{"compound": "near-interface Al_Si defect on a Si DB site (three N neighbors) in the SiO₂/Si₃N₄ stack", "system": "2.0 Å into the amorphous Si3N4 from interface 1", "method": "HSE06 hybrid DFT", "remark": "one site in one model; the glass itself may hold the carrier; includes a wider rearrangement of the stack; this method missed its lab check", "thermodynamic transition level ε(+2/0) relative to the valence band maximum of amorphous Si₃N₄ [eV]": 0.64}
{"compound": "gaseous SnH3I", "system": "name: trihydridoiodotin", "method": "ωB97X-D3(BJ)", "r(Sn-H) (center to ligand) [Å]": 1.695, "d(Sn–I) [Å]": 2.643, "hydrogen–tin–hydrogen angle [degrees]": 111, "θ_min(H–Sn–I) [degrees]": 107, "largest H–Sn–I bond angle [degrees]": 108}
{"compound": "EtSH adsorbed on bare monoclinic HfO2(-111)", "system": "coverage 0.76 per nm², intact", "method": "rev-vdW-DF2//r2SCAN+rVV10", "remark": "not checked against measurements; at best metastable, as a reacted form is lower in r2SCAN+rVV10", "binding energy to the surface (negative if bound) [eV]": -1.03}
{"compound": "pristine (100) surface of TiN", "system": "reaction [CH3O]* + RuCp2 → C5H5* + [CH3O]Ru(C5H5)* (RuCp2 = bis(cyclopentadienyl)ruthenium) at a full inhibitor layer of trimethoxy(propyl)silane (bound by Si(nPr)(OMe)3 → SiC5H13O2* + CH3O*; 1.7 per nm²), less one molecule per cell,, 1.78 nm² cell", "method": "rev-vdW-DF2//r2SCAN+rVV10", "remark": "not checked against measurements; from a constrained structure, not a true saddle; the constraint may raise the top", "transition-state energy relative to the separated reactants [eV]": 2.97, "surface reaction barrier starting from the adsorbed state [eV]": 3.72}
{"compound": "the gas-phase dissociative electron attachment e⁻ + W(PF3) → W⁻ + PF3", "method": "PBE0-D3(BJ)//ωB97X-D3(BJ)", "remark": "not checked against measurements; includes a large, rough spin-orbit shift; a ground state's spin is unsure", "0 K thermochemical threshold energy [eV]": 0.25}
{"compound": "Si-site Cl at the (113) twin boundary in the C54 phase of TiSi₂", "system": "substituting for Si 0.5 Å from the boundary plane, one solute atom per 0.72 nm², with a the shortest axis and c the longest", "method": "r2SCAN meta-GGA", "remark": "not checked against measurements", "energy of the segregated solute minus that of the solute on a substitutional site in bulk TiSi₂ [eV]": -0.41}
{"compound": "wurtzite Al₀.₆₇Sc₀.₃₃N with Hf on 4.17% of the cation sites and C on 4.17% of the anion sites", "system": "stress-free, one quasi-random Al30Sc16Hf2C2N46 cell", "method": "DFT (PBEsol)", "longitudinal sound velocity v_33^D [km s⁻¹]": 7.87}
{"compound": "Mn at the (112̄2)[11̄00] symmetric tilt grain boundary in hcp Ru", "system": "substituting for Ru, 1.06 solute atoms per nm²", "method": "r2SCAN + Landauer transport", "remark": "this method missed its lab check on pure metals' clean boundaries; the functionals differ widely on the added resistance; what a magnetic solute adds depends strongly on the functional; may not be converged", "specific resistance, ↑ spin channel only [fΩ m²]": 0.870, "spin-resolved specific resistance (spin down) [fΩ m²]": 0.934}
{"compound": "one Al atom on free-standing monolayer 1H-MoS2 with a 21.8° tilt boundary of pentagons and heptagons, with S-S bonds", "system": "where it lands, in a periodic sheet of 120 atoms", "method": "HSE06+rVV10 on r2SCAN+rVV10 geometries", "remark": "the cell has a second, opposite boundary; the spin state depends on the k-mesh", "highest occupied eigenvalue aligned to the electrostatic vacuum potential on the atom's side [eV]": -5.70, "E_LUMO − E_vac (atom side) [eV]": -5.31}
{"compound": "4H-SiC", "space_group": "P6₃mc, No. 186", "system": "chlorine-for-carbon substitution, 4H polytype, charge -1, Cs symmetry, atom: the defect's Cl, with 4 Si as neighbours", "method": "HSE06 at r2SCAN's lattice", "Einstein frequency along the stiffest axis (all other atoms fixed) [cm⁻¹]": 305}
{"compound": "cyclo[CH₂CH₂CH₂CHCHCH]* on Si-terminated Mo₅Si₃(110)", "method": "optB88-vdW//rev-vdW-DF2", "remark": "the same calculation in rev-vdW-DF2 missed its lab check", "formation energy (reference species: CH₄(g), H₂(g)) [eV]": 4.51}
{"compound": "amorphous WO3 with 4.1 OH per nm² (a model of tungsten's native oxide)", "system": "MoCl5 adsorbed on a full inhibitor layer of (dimethylamino)trimethylsilane (bound by SiMe3(NMe2) + H* → SiC3H9* + C2H7N; 2.7 per nm²), 1.46 nm² cell", "method": "optB88-vdW//r2SCAN+rVV10", "remark": "not checked against measurements; one patch of a glass that a learned potential made", "adsorption energy for molecular (undissociated) adsorption, negative if favourable [eV]": -0.64}
{"compound": "Mg_Al in a-Al₂O₃ between molybdenum electrodes with (110) surfaces", "system": "2.9 Å from the electrode's outer plane at interface 1, at a site bonded to 4 O, 8.9×10¹³ per cm²", "method": "HSE06 hybrid DFT", "remark": "one site in one model; includes another atom's leaving its site; includes a wider rearrangement of the stack; another form of the defect shifts it differently; only its sign was checked against measurements", "ΔSBH for electrons (positive = increase in effective work function) [eV]": -0.19}
{"compound": "gaseous MgH2⁻", "system": "doublet, anion of: magnesium dihydride", "method": "ωB97X-D3(BJ)", "remark": "the ion is at best metastable", "Mg Hirshfeld charge [e]": -0.34, "partial charge per H atom (Hirshfeld) [e]": -0.33, "Hirshfeld spin population ρ_spin(Mg)": 0.90, "spin population (Hirshfeld) of each hydrogen atom": 0.05}
{"compound": "ZrO₂, tetragonal, S.G. P42/nmc, cation sites 9.38% Sc and 9.38% V", "system": "stress-free, one quasi-random Zr26Sc3V3O64 cell", "method": "DFT-LDA", "remark": "not checked against measurements; the cell is held, and may deform if free", "tr(ε_∞)/3": 5.75}
{"compound": "β-Si₃N₄", "space_group": "P6₃/m, No. 176", "system": "carbon–carbon complex (C_Si–C_Si), charge -2, atom: N with 2 C at 1.45 Å and 1 Si at 1.79 Å, 1.5 Å from the defect", "method": "r2SCAN meta-GGA", "net Bader charge on N in the ground state [e]": -1.46, "defect-induced change in the Bader charge on nitrogen [e]": 0.85}